| Compound | Symmetry | Case | Theory | Remark | Result |
|---|---|---|---|---|---|
| (100) AlInPd2Ba surface | P4/nmm, tetragonal | 9.1 Å film | DFT-PBEsol | - | E_vac − E_F 3.4 eV |
| InPd3Ba2 | R-3m, rhombohedral | - | WC | - | D(E) averaged from about 0.4 eV below to about 0.4 eV above E_F 0.595 states/eV per atom |
| InAg2Se2S | Cc, monoclinic | - | DFT-PBEsol | - | Debye temperature from elastic constants 154.2 K |
| Ti4RuAlN2 | P-6m2 | - | DFT-PBEsol | without LO-TO splitting | highest-frequency Γ mode without LO–TO splitting 598 cm-1 |
| (001) ZrCuF6 surface | C2/m, monoclinic | 4.1 Å film | DFT-PBEsol | - | magnetic moment 0.1 Bohr magnetons per atom |
| CsGaCl3 | P-1 | (010) surface, 13.3 Å film | DFT-PBEsol | - | VBM depth below vacuum 5.9 eV |
| Hg2Zn2S3Se | Pm | neutral S vacancy (site 2 of 3), 32-atom cell, from the pure elements | DFT-PBEsol | - | formation enthalpy 2.2 eV |
| Ag2BeSiSe4 | I-4, tetragonal | Mn_Ag center (site 1 of 2), 10% Mn | DFT-r2SCAN | - | total spin moment m_s of the cell 4.074 μB; largest local spin magnetic moment μ_spin 4.011 μB |
| (010) GaTlO2 surface | Ima2, orthorhombic | 12.0 Å film | DFT-HSE06 | - | calculated lowest direct band-gap energy E_dir 3.112 eV |
| ordered Mg0.25Cd0.75Te | Pmm2, orthorhombic | Ga_Cd center (site 1 of 2), 1 in 12 | DD-r²SCANH | - | calculated maximum gap around the Fermi energy 1.336 eV; largest local spin magnetic moment μ_spin 0.174 μB |
| GaRh6V | P4/mmm, tetragonal | - | DFT (LDA) | - | D(E) averaged from about 0.4 eV below to about 0.4 eV above E_F 0.925 states/eV per atom |
| ZnGa3Al12 | P4/mmm | neutral Al vacancy (site 2 of 5), 32-atom cell, from the pure elements | SOGGA | doubtful: it includes the strain energy of another functional's geometry | formation enthalpy 0.4 eV |
| PdRb2F5 | P4/mmm, tetragonal | O_F center (6-fold site), 1 in 20 | TM | - | D(E) averaged from about 0.4 eV below to about 0.4 eV above E_F 0.116 states/eV per atom |
| Cu12Ca | C2/m, monoclinic | V_Cu^{×} center (site 1 of 3), 26-atom cell | DFT-r2SCAN | - | D(E) averaged from about 0.4 eV below to about 0.4 eV above E_F 0.302 states/eV per atom |
| (010) SnRhY2 surface | P2_1/m, monoclinic | 7.7 Å film | optB88-vdW | - | D(E) averaged from about 0.2 eV below to about 0.2 eV above E_F 0.733 states/eV per atom |
| (100) CuSbTe surface | Pnma, orthorhombic | 12.8 Å film | MACE-MPA-0 (machine-learned potential) | - | surface formation energy 0.2 J m-2 |